2×1-reconstructed Si(001), otherwise H-terminated, reaction Si3H8(g) → SiH(SiH3)2* + H* (dissociative adsorption; SiH(SiH3)2 goes to the Ge atom and H to the Si atom) at the two atoms of one dimer (bare Si and bare Ge), A = 2.36 nm² per surface cell by transition-state theory on HSE06-D3(BJ)//r2SCAN+rVV10 (remark: r2SCAN+rVV10 missed its lab check on barriers) => log k (base 10, s⁻¹) referenced to the adsorbed state, T = 800 °C 10.9, log k (base 10, s⁻¹) referenced to the adsorbed state, T = 1000 °C 11.1
otherwise uncovered Si(001)-2×1 surface, one Sb atom buried just below the reacting site, reaction Cl* + H* → HCl(g) (recombinative desorption) at neighbouring atoms of two dimers in one row (Si-Cl and Si-H), A = 2.36 nm² per surface cell by transition-state theory on HSE06-D3(BJ)//r2SCAN+rVV10 (remark: r2SCAN+rVV10 missed its lab check on barriers; its electronic state is in doubt; the products lie above the transition state; the saddle may be that of another motion) => log₁₀ of the first-order rate constant for barrier crossing at 400 °C, in s⁻¹ -4.7, log₁₀ of the first-order rate constant for barrier crossing at 600 °C, in s⁻¹ -0.5, log₁₀ of the first-order rate constant for barrier crossing at 800 °C, in s⁻¹ 2.1, log₁₀ of the first-order rate constant for barrier crossing at 1000 °C, in s⁻¹ 4.0
alpha-cristobalite SiO$_{2}$ (101) surface, single silanol coverage 4.9 /nm², reaction O-Hf(C5H5)(OH)2* + H2O → O-Hf(OH)3* + CpH (co-reactant's ligand exchange; following O-H* + HfCp(NMe2)3 → O-Hf(C5H5)(NMe2)2* + HNMe2 and then O-Hf(C5H5)(NMe2)2* + H2O → O-Hf(C5H5)(NMe2)(OH)* + HNMe2 and then O-Hf(C5H5)(NMe2)(OH)* + H2O → O-Hf(C5H5)(OH)2* + HNMe2; the grafted Hf is bonded to one O of the surface), A = 1.63 nm² per surface cell by transition-state theory on ωB97M-V//r2SCAN+rVV10 (remark: r2SCAN+rVV10 missed its lab check on barriers; a higher saddle may lie on the way) => log k (base 10, s⁻¹) referenced to the adsorbed state, T = 300 °C 1.7, log k (base 10, s⁻¹) referenced to the adsorbed state, T = 400 °C 3.3
OH-terminated amorphous HfO$_{2}$ (6.7 OH/nm²), reaction O-H* + MoO2Cl2 → O-MoO2Cl* + HCl (first ligand exchange), A = 1.19 nm² per surface cell by transition-state theory on r2SCAN+rVV10 (remark: this method missed its lab check on barriers; one patch of a glass that a learned potential made; the products lie above the transition state; the saddle may be that of another motion) => log k (base 10, s⁻¹) referenced to the adsorbed state, T = 100 °C 1.1, log k (base 10, s⁻¹) referenced to the adsorbed state, T = 200 °C 4.1, log k (base 10, s⁻¹) referenced to the adsorbed state, T = 300 °C 6.0, log k (base 10, s⁻¹) referenced to the adsorbed state, T = 400 °C 7.4
H-passivated Si(111), one H per top Si, reaction Si-H* + Hf(NEtMe)4 → Si-Hf(NEtMe)3* + HNEtMe (ligand exchange on a hydrogen-ended surface), A = 1.15 nm² per surface cell by transition-state theory on r2SCAN+rVV10 (remark: not checked against measurements; crowded by its periodic images; the products lie above the transition state) => log k (base 10, s⁻¹) referenced to the adsorbed state, T = 100 °C 4.6, log k (base 10, s⁻¹) referenced to the adsorbed state, T = 200 °C 6.3, log k (base 10, s⁻¹) referenced to the adsorbed state, T = 300 °C 7.5, log k (base 10, s⁻¹) referenced to the adsorbed state, T = 400 °C 8.3
β-Si$_{3}$N$_{4}$(0001), surface coverage 6.0 NH$_{2}$ nm⁻² and 6.0 NH nm⁻², reaction N-Ti(NMe2)3* + NH3 → N-Ti(NH2)(NMe2)2* + HNMe2 (co-reactant's ligand exchange; following N-H* + Ti(NMe2)4 → N-Ti(NMe2)3* + HNMe2; the grafted Ti is bonded to one NH of the surface), A = 1.50 nm² per surface cell by transition-state theory on HSE06-D3(BJ)//r2SCAN+rVV10 (remark: r2SCAN+rVV10 missed its lab check on barriers) => log k (base 10, s⁻¹) referenced to the adsorbed state, T = 300 °C 7.3, log k (base 10, s⁻¹) referenced to the adsorbed state, T = 400 °C 8.2
W(110) with 8.0 F/nm² on the terrace, etch step *WOF + *F → WOF2(g) (the W is an adatom, and takes F from the terrace), surface area of 1.13 nm² per cell by transition-state theory on rev-vdW-DF2//r2SCAN+rVV10 (remark: not checked against measurements; a higher saddle may lie on the way; other bonds change too; the products lie above the transition state; the saddle may be that of another motion) => log10 of the barrier-crossing rate constant in s⁻¹ at 25 °C -1.0, log10 of the barrier-crossing rate constant in s⁻¹ at 250 °C 4.9, log10 of the barrier-crossing rate constant in s⁻¹ at 600 °C 8.0
hydrogen-terminated Ge(001)-2×1 surface, reaction H* + H* → H2(g) (recombinative desorption) at the two atoms of one dimer (Ge-H and Sn-H), A = 2.56 nm² per surface cell by transition-state theory on HSE06-D3(BJ)//r2SCAN+rVV10 with a ωB97M-V cluster correction (remark: r2SCAN+rVV10 missed its lab check on barriers; a higher saddle may lie on the way; the surface rearranged as it relaxed) => log₁₀ of the first-order rate constant for barrier crossing at 300 °C, in s⁻¹ -4.2, log₁₀ of the first-order rate constant for barrier crossing at 400 °C, in s⁻¹ -1.6, log₁₀ of the first-order rate constant for barrier crossing at 500 °C, in s⁻¹ 0.4